| Formula | Symmetry | Case | Functional | Remark | Result |
|---|---|---|---|---|---|
| the reaction SiBr2Cl* → SiBr2* + Cl* on Sc/Si-terminated ScSi(010) (axes c < a < b) | - | - | RPBE//rev-vdW-DF2 | the barrier may be too low, as DFT didn't follow the whole path | Ea from the adsorbed reactant 0.10 eV |
| monoclinic HfO₂ | - | Sr_{Hf}–W_{Hf}, charge -2, spin 1, about C1 symmetry, nucleus: O with 2 Hf at 2.04 to 2.09 Å and 1 W at 2.08 Å, 2.08 Å from the atom with the most spin | hybrid DFT (HSE06) | - | p-projected spin magnetization within the atom's PAW sphere 0.019 electrons |
| atomic Si adsorbed on Si-terminated Mo3Si(110) precovered with 8.9 C per nm² | - | 1.35 nm² cell | r²SCAN+rVV10//rev-vdW-DF2 | the same calculation in rev-vdW-DF2 missed its lab check on clean surfaces; the surface itself rearranges; the layer rearranges into a higher form than its reference, and a lower one may exist; an adsorbed atom has sunk below the surface; an adsorbed state may be short-lived; may include a further rebuilding of the surface | formation energy w.r.t. SiH₄(g) + H₂(g) 0.34 eV; coverage-induced change in adsorption energy from the clean surface (positive if weaker) 0.86 eV |
| gaseous TeH(tBu) | - | name: (tert-butyl)hydridotellurium | binary-encounter-Bethe (BEB) theory on G0W0 levels//ωB97X-D3(BJ) | not checked against measurements | ⟨σ_ion v⟩ for Maxwellian electrons at kT_e = 2 eV 1e-15 m³/s; ⟨σ_ion v⟩ for Maxwellian electrons at kT_e = 3 eV 6.1e-15 m³/s; ⟨σ_ion v⟩ for Maxwellian electrons at kT_e = 5 eV 3.2e-14 m³/s; ⟨σ_ion v⟩ for Maxwellian electrons at kT_e = 10 eV 1.4e-13 m³/s |
| LiF(100) surface | - | ligand transfer F* + CH3COOH → CH3COO* + HF, which hands CH3COO to a top Li atom (originally bonded to 5 F), in-plane supercell area: 1.18 nm2 | r²SCAN+rVV10 | - | zero-point energy change upon adsorption prior to reaction 0.04 eV |
| the gas-phase dissociative electron attachment e⁻ + Mn(CF3)(CO)4 → Mn(CF3)(CO)3⁻ + CO | - | - | ωB97M-V//ωB97X-D3(BJ) | not checked against measurements; the double hybrid and the other functionals disagree | thermodynamic threshold (T = 0 K) -0.66 eV |
| Ta₂C | P-3m1 | Ge_{Ta}, chemical potentials bounded by the elemental phases or spontaneous vacancy formation, competing compounds not considered | optB86b-vdW on r²SCAN geometries | not checked against measurements | solution energy of Ge under Ta-rich conditions, relative to bulk Ge 3.22 eV; solution energy of Ge under C-rich conditions, relative to bulk Ge 2.23 eV |
| α-quartz SiO2 | P3221 | Al on Si's site next to S on O's site, charge +2, spin 1/2, about C1 symmetry, nucleus: O with 1 S at 1.58 Å and 1 Si at 1.74 Å, 1.58 Å from the atom with the most spin | DD-PBE0 on HSE06 geometries | - | ¹⁷O Fermi contact term -27.3 MHz; anisotropic ¹⁷O hyperfine coupling constant b (A∥ = a + 2b) -29.2 MHz; ¹⁷O NQCC -10.1 MHz; spin density integrated over the atom's Voronoi cell 0.156 electrons |
| one Ag adatom at the A step of Ir(111), the step with a square microfacet | - | - | r²SCAN+rVV10 | - | nearest-neighbor Ir distance at the step foot 2.76 Å; atoms-in-molecules (Bader) charge at the step foot 0.22 e; size of the Hirshfeld local spin moment at the step foot 0.00 μB |
| ordered Hf₀.₅Zr₀.₅O₂ | Pc | N_{O}–Y_{Zr}, polar o-phase, (001) planes stacked Hf/Zr/Hf/Zr, q = +2, O site with 2 × d(Hf–O) of 2.04–2.13 Å and 1 × d(Zr–O) of 2.17 Å | DFT (r2SCAN) | such values missed their lab check, which had only other elements | Zr 3d initial-state CLS (binding-energy scale, perfect-crystal reference) of one atom at a distance of 4.7 Å from the defect centre 0.52 eV |
| a-InGaZnO (In:Ga:Zn = 1:1:2) | - | O atom (neighbours Ga at 1.83 Å (which has 4 O), Zn at 1.92 Å (4 O), Zn at 1.92 Å (4 O); 3.45 Å from the defect) at an O vacancy (charge +2; the missing O was bonded to 4 Zn; nearest metals Zn at 2.2 Å, Zn at 2.5 Å, Zn at 2.6 Å, Ga at 3.3 Å and Ga at 3.6 Å), convolved with a 1 eV broadening function, energies calibrated on the observed peak of ZnO | r²SCAN with half a core hole | not checked against measurements; a learned potential made the glass | maximum cross-section σ_max of the 1st of 2 O K-edge absorption peaks 1.28 Mb; maximum cross-section σ_max of O K-edge absorption peak 2 of 2 0.54 Mb |
| a-InGaO (In:Ga = 1:1) | - | O atom (bonded to 3 In; 3.38 Å from the defect) at an O vacancy (charge 0; the missing O was bonded to 2 In and 1 Ga; nearest metals Ga at 1.6 Å, In at 2.0 Å, In at 2.3 Å, In at 3.6 Å and In at 3.7 Å) | DFT (r2SCAN) | not checked against measurements; a learned potential made the glass; with the core hole its sign may differ | initial-state O 1s binding energy relative to the average for oxygen in the defect-free film -0.28 eV; O 1s binding energy shift without final-state effects, relative to the same atom in the absence of the defect 0.02 eV |